Formula; Symmetry; Method; Remark; Highest Γ-point phonon frequency [cm^-1]
Ti4LaBa2LiO12; I4/mmm; DFT (LDA); without LO-TO splitting; 844